Computed values

According to RPBE on r²SCAN geometries, manganese at the niobium position in NbSi2 in P6222 (element-rich limits at μi = μi(pure element) or where a vacancy formation energy reaches zero, other compounds neglected) (remark: not checked against measurements) has a dissolution energy of Mn from bulk Mn (Nb-rich) of 1.45 eV and a dissolution energy of Mn from bulk Mn (Si-rich) of -0.13 eV.
According to DFT-r2SCAN, an N vacancy with added H near the interface of SiO2 on the polar faces of GaN (N-face GaN(000-1)/SiO2, interface no. 2, 5.9 Å on the GaN side) (remark: one site in one model; an unsure charge correction; the passivant doesn't stay bonded at the defect; its depth differs with its charge; not checked against measurements) has a detachment energy of hydrogen as a free atom, with the charge state staying at +3 of 2.60 eV.
At the PBEsol (partly with r²SCAN force constants) + T-matrix and Boltzmann transport level, iridium at the aluminum position in 2H-AlN (1 × 10^20 defects per cm^3, each with charge -1 and 3 unpaired electrons, no phonon scattering by free carriers) (remark: the same calculation in r2SCAN missed its lab check on dopants that give free carriers; leaves out scattering by the defect's spin or reorientation) shows an average mass-only phonon-defect scattering rate at 2 THz of 11 ns⁻¹, an average mass-only phonon-defect scattering rate at 3 THz of 250 ns⁻¹, an average mass-only phonon-defect scattering rate at 4 THz of 390 ns⁻¹, an average mass-only phonon-defect scattering rate at 6 THz of 70 ns⁻¹, an average mass-only phonon-defect scattering rate at 8 THz of 65 ns⁻¹ and an average mass-only phonon-defect scattering rate at 12 THz of 73 ns⁻¹.
According to optB88-vdW//rev-vdW-DF2, the reaction 19/16 Mo5Si3(s) + MoCl5(g) → 37/16 Mo3Si(s) + 5/4 SiCl4(g) (remark: this method missed its lab check, putting depositions too far uphill) has an electronic reaction energy ΔEr of -2.25 eV, a ΔG_rxn (200 °C, each gas at 1 bar) of -2.24 eV, a ΔG_rxn (300 °C, each gas at 1 bar) of -2.24 eV and a ΔG_rxn (400 °C, each gas at 1 bar) of -2.23 eV.